First-principles data

We ran PBEsol on MnFePd3Ni3 (space group Amm2) (biaxial ε∥ = +3%, (001) plane) and found that its longest Ni bond length in the first coordination shell is 2.715 angstrom and its (001) out-of-plane strain is -3.605 %.
We ran PBEsol on Pt2Ni2GeSi3 (space group Pm) (-0.8% biaxial strain in the (010) plane) and found that its longest Ni bond length in the first coordination shell is 2.883 angstrom and its (010) out-of-plane strain is 0.965 %.
We ran PBEsol on MnCoNi2 (space group Pmmm) (ε_[100] = -0.8%, uniaxial) and found that its longest Ni bond length in the first coordination shell is 2.522 angstrom and its mean strain normal to the load axis is 0.194 %.
When CoNi2Cu (space group P2/m) (biaxial ε∥ = -1.2%, (010) plane) is calculated with PBEsol, the longest Ni bond length in the first coordination shell is 2.464 angstrom.
We ran PBE on Ru3Ni (space group Cmc21) (ε_[001] = -3%, uniaxial) and found that its longest Ni bond length in the first coordination shell is 2.723 angstrom and its mean strain normal to the load axis is 0.836 %.
We ran PBE on Pd3NiGe2Si2 (space group Pm) (ε_[100] = +0.75%, uniaxial) and found that its longest Ni bond length in the first coordination shell is 2.494 angstrom and its mean strain normal to the load axis is -0.261 %.
We ran PBEsol on MgCo3Ni3Sn6 (space group Cmm2) (+0.8% biaxial strain in the (001) plane) and found that its longest Ni bond length in the first coordination shell is 2.751 angstrom and its (001) out-of-plane strain is -0.429 %.
When Ru2CoNiSi8 (space group Cm) (-3% uniaxial strain along [001]) is calculated with r²SCAN, the longest Ni bond length in the first coordination shell is 2.388 angstrom and the mean strain normal to the load axis is 1.136 %.
We ran r²SCAN on Pt2Mo-type VNi2 and found that its longest Ni bond length in the first coordination shell is 2.535 angstrom.
We ran PBE on NiCu4 (space group C2/m) (biaxial ε∥ = +3%, (001) plane) and found that its longest Ni bond length in the first coordination shell is 2.656 angstrom and its (001) out-of-plane strain is -3.732 %.
When CoNi3Si8 (space group Cmmm) (biaxial ε∥ = +1%, (001) plane) is calculated with PBEsol, the longest Ni bond length in the first coordination shell is 2.355 angstrom and the (001) out-of-plane strain is -0.667 %.
We ran PBEsol on ordered NiGe0.5Si0.5 (space group Pmc21) and found that its longest Ni bond length in the first coordination shell is 2.720 angstrom.